Computed values

r2SCAN0 predicts that rhombohedral NiSnCl6 [R3] has a computed band gap of 5.01 eV.
PBE0@PBE predicts that AlB3N4 [Pmm2] (at 4 GPa) has a computed band gap of 4.15 eV.
In experiments on Sn (Fd-3m), the band gap is 0.0 eV (α, 300 K). SCAN gives alpha-Sn [Fd-3m] a computed band gap of 0.00 eV.
GFN1-xTB (tight binding) gives orthorhombic NbWMo2Se8 [Pmm2] ((010) plane strained biaxially by -0.8%) a computed band gap of 0.00 eV.
optB88-vdW gives LuTaO4 [P-4m2] a computed band gap of 2.16 eV.
PBE0@PBE gives rhombohedral Sb2SSeTe [R3m] a computed band gap of 1.11 eV.
GW (G₀W₀@PBE) gives cubic Li2S [Fm-3m] (P = 4 GPa) a computed band gap of 4.97 eV.
PBEsol predicts that rhombohedral PbZnSSe [R3m] (constrained to the PbCdSSe lattice) has a computed band gap of 0.95 eV.